amorphous oxide with a metal composition of In:Ga:Zn = 1:3:2, Ga atom (bonded to 4 O at 1.87 Å), defect-free, quenched sample 7
functional: r²SCAN with semicore states
remark: such values missed their lab check; a learned potential made the glass
quadrupole coupling C_Q of ⁷¹Ga: 38.3 MHz

α-Al2O3 in No. 167, Zr on the Al site (ZrAl), in its lowest form at each charge
functional: HSE06
remark: the supercell may bias an open shell's anisotropy; not checked against measurements
change in formation energy at a hydrostatic volume change of -1.5% (charge 0): 293 meV
change in formation energy at a hydrostatic volume change of +1.5% (charge 0): -285 meV
change in formation energy at -2% biaxial strain in the (001) plane (charge 0): 707 meV
change in formation energy at +2% biaxial strain in the (001) plane (charge 0): -687 meV
change in formation energy at -1% strain under uniaxial stress along [100] in the most favourable orientation (charge 0): 111 meV
change in formation energy at +1% strain under uniaxial stress along [100] in the most favourable orientation (charge 0): -131 meV

3C-SiC in F-43m, Cl on C's site, in its lowest form at each charge
functional: r²SCAN
remark: not checked against measurements
isotropic principal value of the elastic dipole (positive if it expands the crystal) (charge +1, Fermi level at the valence band top): 15.8 eV

silicon (100) surface, initially bare with p(2×2) buckled dimers, with 5.1 × 10¹⁴ Br atoms/cm² adsorbed, 1.18 nm² cell
functional: r²SCAN+rVV10
remark: this method missed its lab check on level shifts
highest occupied level of the slab's upper half (relative to vacuum): -5.84 eV
lowest unoccupied level of the slab's upper half (relative to vacuum): -4.83 eV

interstitial hydrogen near the interface between HfO2 and Si(001), 2.2 Å into the amorphous HfO2 from interface 1, the upper (001) face of Si against HfO2, bonded to 1 O at charge +1, bonded to 1 Hf + 1 Si at charge -1, Fermi level at the VBM of Si, against H2 molecules
functional: HISS
remark: one site in one model; not checked against measurements
formation energy (charge +1): -1.21 eV

Y3Pt2Ga9 in Immm, r2SCAN structure, axes a < b < c
functional: HSE06
ballistic conductance per area (across the (001) plane): 0.247 ×10¹⁵ S/m²
ballistic conductance per area (across the (100) plane): 0.432 ×10¹⁵ S/m²
ballistic conductance per area (across the (010) plane): 0.388 ×10¹⁵ S/m²
ballistic conductance per area (across the (110) plane): 0.427 ×10¹⁵ S/m²
ballistic conductance per area (across the (101) plane): 0.415 ×10¹⁵ S/m²
ballistic conductance per area (across the (011) plane): 0.358 ×10¹⁵ S/m²

manganese on Ru sites in the RuAl(110) / N-terminated TiN(111) coincidence interface, substituting on the most open Ru site, one solute atom per 1.64 nm², matched at 13:21 surface cells, rotated by 11.3°, TiN strained by 1.7% and -1.2%
functional: r²SCAN
remark: not checked against measurements; an idealized interface, with no sites tried inside the TiN
segregation energy from a substitutional site in bulk RuAl (negative if bound): -0.17 eV

*CH2CO → *CH2C + *O over Ru(10-15)
functional: harmonic transition-state theory on RPBE//rev-vdW-DF2
log10 of the forward rate constant in s⁻¹ (200 °C): 8.8
log10 of the forward rate constant in s⁻¹ (300 °C): 9.5
log10 of the forward rate constant in s⁻¹ (400 °C): 10.1
log10 of the backward rate constant in s⁻¹ (300 °C, per site at unit coverages): -1.4
log10 of the reaction probability per collision from the gas (300 °C): 0.0

a-InGaZnO4, O atom (bonded to 2 In, 1 Ga and 1 Zn; 3.87 Å from the defect) at interstitial H (charge +1; as a hydroxyl; nearest metals Zn at 2.5 Å, In at 2.6 Å, Ga at 3.0 Å, In at 3.0 Å and In at 3.2 Å)
functional: LAK on r²SCAN geometries
remark: such values missed their lab check; a learned potential made the glass; includes a lasting rearrangement of the glass
quadrupole coupling C_Q of ¹⁷O: -2.91 MHz

amorphous indium zinc oxide with an atomic In:Zn ratio of 1:2, O atom (bonded to 2 In and 2 Zn at 1.94 to 2.34 Å), defect-free, quenched sample 2
functional: HSE06 on r²SCAN geometries
remark: such values missed their lab check; a learned potential made the glass; the sign means little, as η is near 1
quadrupole coupling C_Q of ¹⁷O: -2.21 MHz

two-atom system of uncharged Fe and Co in free space, lowest electronic state found, spin-unrestricted
functional: scalar-relativistic PBE0
remark: unlike r2SCAN's
net number of unpaired spins (1.4 Å apart): 3

gaseous MnO2, name: manganese dioxide
functional: r²SCAN-D4//ωB97X-D3(BJ)
remark: not checked against measurements
vertical electron affinity: 1.87 eV
adiabatic electron affinity: 2.15 eV

gas-phase dissociative ionization e⁻ + Hnacnac → nacnac + H⁺ + 2 e⁻, parent molecule: N,N'-dimethyl-2,4-pentanediimine (enamine), nacnac: the neutral radical of the N,N'-dimethyl-2,4-pentanediiminato ligand
functional: r²SCAN-D4//ωB97X-D3(BJ)
thermochemical threshold energy at 0 K: 17.34 eV

atomic H adsorbed on Ge(110), with one H on each top Ge atom, coverage 0.74 per nm², reacted: H2 (with H from the surface, unbound)
functional: HSE06-D3//r²SCAN+rVV10
remark: not checked against measurements; other products may be lower
reactive adsorption energy from the gas (negative if exothermic): -1.44 eV

the gas-phase dissociative ionization e⁻ + ScI → Sc + I⁺ + 2 e⁻
functional: CCSD(T)//ωB97X-D3(BJ)
remark: not checked against measurements; includes a large, rough spin-orbit shift; a ground state's spin is unsure
thermochemical threshold energy at 0 K: 13.11 eV

gas-phase dissociation SnF4(OMe2) → SnF4 + Me2O
functional: r²SCAN-D4//ωB97X-D3(BJ)
remark: not checked against measurements
bond dissociation energy at 0 K: 0.94 eV